DFT results

Within hybrid DFT (HSE06), the aluminum-gallium pair (Al_In–Ga_In) in bixbyite In₂O₃ in Ia3̄, #206 (charge +1, spin 1/2, on the In site with 6 O at a mean 2.18 Å and the In site with 6 O at a mean 2.19 Å, about C1 symmetry, nucleus: In with 6 O at 2.12 to 2.22 Å, 2.22 Å from the atom with the most spin) (remark: the isotropic part lacks core polarization) is found to have a ¹¹⁵In HFC tensor principal value closest to zero of -99.3 MHz, an indium-115 hyperfine tensor eigenvalue with the second-largest absolute value of -101 MHz and a principal ¹¹⁵In hyperfine coupling constant of largest magnitude of -108 MHz.

Within hybrid DFT (HSE06), the phosphorus-phosphorus pair (P_In–P_In) in zincblende InP in F4̄3m, #216 (charge +1, spin 1/2, about C1 symmetry, nucleus: In with 4 P at 2.54 to 2.59 Å, 6.42 Å from the atom with the most spin) (remark: this charge is never the stable one; the isotropic part lacks core polarization) is found to have a ¹¹⁵In HFC tensor principal value closest to zero of 169 MHz, an indium-115 hyperfine tensor eigenvalue with the second-largest absolute value of 172 MHz and a principal ¹¹⁵In hyperfine coupling constant of largest magnitude of 197 MHz.

Within hybrid DFT (HSE06), the carbon-indium pair (C_O–In_Hf) in monoclinic HfO₂ in P2₁/c, #14 (charge 0, spin 1/2, on the O site with 3 Hf at a mean 2.08 Å, about C1 symmetry, nucleus: In with 5 O at 2.05 to 2.42 Å and 1 C at 2.10 Å, part of the defect, 2.1 Å from the atom with the most spin) (remark: the isotropic part lacks core polarization) is found to have a ¹¹⁵In HFC tensor principal value closest to zero of -347 MHz, an indium-115 hyperfine tensor eigenvalue with the second-largest absolute value of -365 MHz and a principal ¹¹⁵In hyperfine coupling constant of largest magnitude of -371 MHz.